## trigonal Sr3Ti2GeO9 [P-3m1]
HSE06 hybrid DFT results
density ρ: 5.537 g/cc
mean nearest-neighbour distance: 2.078 angstrom
lattice parameter a: 5.458 angstrom
length of lattice vector c: 6.686 angstrom
average distance from the Ge site to its 6 nearest neighbors: 1.896 angstrom

## MnAgGa [P63/mmc]
DFT (PBEsol) results
atomic volume: 15 Å³ per atom

## Cs2MgC2O6 [R-3m]
G0W0+BSE results
Eb (lowest direct exciton): 1.486 eV
BSE refractive index at 589 nm: 1.659

## Sc3GaAlN5 [R3m], -1.5% uniaxial strain along [0001]
DFT (PBEsol) results
E(ε) − E(0): 2.344 meV atom⁻¹
longitudinal stress in uniaxial tension (+) or compression (−): -3.844 GPa

## hexagonal Hf4AsGeN2 [P-6m2]
HSE06 hybrid DFT results
remark: doubtful: it includes the strain energy of another functional's geometry
formation energy from the elements: -1.2 eV/atom

## hexagonal Ti2CuPtGa2 [P-6m2]
DFT (PBEsol) results
remark: without LO-TO splitting
top zone-centre optical mode: 304 1/cm

## kesterite Cu2ZnGeS4 [I-4], +1.5% (110) biaxial strain
r2SCAN meta-GGA results
lowest zone-centre optic mode frequency (negative when imaginary): 79.07 1/cm

## orthorhombic AlCoRuNi [Pmmm]
r2SCAN meta-GGA results
calculated energy gap: 0.0 eV